Calculated properties

α-quartz O₂Si (space group P3₂21), Fᵢ-N(O) associate, total spin moment of 1 μB in the -1 charge state and 0 μB in the -2 charge state | DD-r2SCAN (remark: it has rearranged away from the named sites; the pair isn't bound at some charges) | ε(-1/-2) − E_v 6.64 eV | E_c − ε(-1/-2) 3.94 eV